MACE-MPA-0 (machine-learned potential) predicts that Ta3MoZn2C2 (P3m1) has a formation enthalpy of -0.32 eV atom⁻¹.

GGA-PBEsol gives cubic Li3PSe4 (P-43m, cubic) a formation enthalpy of -0.75 eV atom⁻¹.

HSE06 hybrid DFT gives tetragonal Ga2ZrMg (P4/mmm, tetragonal) a formation enthalpy of -0.50 eV atom⁻¹.

RPA@r2SCAN predicts that trigonal Hf2N (P-3m1, trigonal) has a formation enthalpy of -1.25 eV atom⁻¹.

PET-OMat-S (machine-learned potential) predicts that orthorhombic AlYC (Cmcm, orthorhombic) has a formation enthalpy of -0.45 eV atom⁻¹.

MS1 gives hexagonal CdBaOSe (P63mc, hexagonal) a formation enthalpy of -1.76 eV atom⁻¹.

DFT-LDA predicts that tetragonal Hf4Ge4SeS3 (I4mm, tetragonal) has a formation enthalpy of -1.20 eV atom⁻¹.

HSE06 hybrid DFT predicts that Ti2VAlC2 (P63mc) has a formation enthalpy of -0.86 eV atom⁻¹.

TPSS predicts that rhombohedral B3N2As (R32, rhombohedral) (remark: doubtful: it includes the strain energy of another functional's geometry) has a formation enthalpy of -0.49 eV atom⁻¹.

r2SCAN+D3(BJ)+SOC gives monoclinic Ga4BAs3Sb2 (Cm, monoclinic) (remark: doubtful: it includes the strain energy of another functional's geometry) a formation enthalpy of -0.20 eV atom⁻¹.

r2SCAN meta-GGA predicts that tetragonal LuP2O4Cl (P4/mmm, tetragonal) has a formation enthalpy of -1.72 eV atom⁻¹.

PET-MAD-S 1.6 (machine-learned potential) gives cubic MoWNb2 (Fm-3m, cubic) a formation enthalpy of -0.04 eV atom⁻¹.